Computed values

Rh (No. 225), point defect P_Rh by PBEsol (remark: this method missed its lab check) -> trace of the relaxation volume tensor -1.7 Å³, dE_f/dε for biaxial strain in the (111) plane, tension positive 47 meV/%, strain coefficient of the formation energy for uniaxial stress along [100], tension positive 12 meV/%
diamond cubic Si (Fd-3m), interstitial O next to interstitial O, in its lowest form at each charge by DD-r2SCAN -> Ω_rel at q = 0 19.8 Å³, dE_f/dε for biaxial strain in the (001) plane, tension positive, q = 0 -154 meV/%, dE_f/dε for uniaxial stress ∥ [110] (ε > 0 in tension, q = 0, min. over orientations) -153 meV/%, strain derivative of the defect formation energy for uniaxial stress along [110] (tensile strain positive), charge state 0, maximum over defect orientations 9 meV/%
wurtzite AlN, point defect Si_i, most stable configuration on the diffusion path by HSE06 (remark: depends on the cell's size; a rival form or path lies close; not checked against measurements) -> ΔV_rel (q = +4, EF = EV) 6.9 Å³, trace of the relaxation volume tensor for q = +4, EF at the CBM 34.9 Å³
quartz (SiO2) (No. 154), point defect Zn_i, most stable configuration on the diffusion path by HSE06 (remark: not checked against measurements) -> ΔV_rel (q = +2, EF = EV) 3.7 Å³, trace of the relaxation volume tensor for q = +2, EF at the CBM 37.4 Å³
wurtzite GaN, N_i-H_i, global-minimum configuration found for each charge state by r2SCAN (remark: not checked against measurements) -> ΔV_rel (q = +1, EF = EV) 14.4 Å³, trace of the relaxation volume tensor for q = +1, EF at the CBM 20.2 Å³, dΔE_f/dε for (001) in-plane biaxial strain (positive in tension), q = +1, εF = 0 at the VBM -309 meV/%, strain sensitivity of the defect formation energy under [100] uniaxial tensile stress, signed minimum over orientations (q = +1, Fermi level at VBM) -147 meV/%, upper limit over orientations of the formation energy vs. tensile strain slope, uniaxial stress along [100], charge +1, Fermi energy at the valence band edge -44 meV/%
4H-SiC, F_i-B_Si, global-minimum configuration found for each charge state by HSE06 (remark: the pair may not be bound; not checked against measurements) -> ΔV_rel (q = -2, EF = EV) 3.2 Å³, trace of the relaxation volume tensor for q = -2, EF at the CBM 2.4 Å³, dΔE_f/dε for (001) in-plane biaxial strain (positive in tension), q = -2, εF = 0 at the VBM -7 meV/%, strain sensitivity of the defect formation energy under [100] uniaxial tensile stress, signed minimum over orientations (q = -2, Fermi level at VBM) -4 meV/%, upper limit over orientations of the formation energy vs. tensile strain slope, uniaxial stress along [100], charge -2, Fermi energy at the valence band edge -2 meV/%
zinc-blende GaAs (F-43m), vacancy of Ga, in its lowest form at each charge by DD-r2SCAN -> ΔV_rel (q = -2, EF = EV) -12.5 Å³, trace of the relaxation volume tensor for q = -2, EF at the CBM -49.0 Å³, dΔE_f/dε for (001) in-plane biaxial strain (positive in tension), q = -2, εF = 0 at the VBM 67 meV/%, strain sensitivity of the defect formation energy under [110] uniaxial tensile stress, signed minimum over orientations (q = -2, Fermi level at VBM) 12 meV/%, upper limit over orientations of the formation energy vs. tensile strain slope, uniaxial stress along [110], charge -2, Fermi energy at the valence band edge 53 meV/%
Nb2N (No. 162), hydrogen diffusing interstitially, at the highest-energy saddle point for 3D diffusion, H coordinated by 4 Nb and 3 N by r2SCAN (remark: rough, from a coarse k-mesh) -> trace of the relaxation volume tensor 2.4 Å³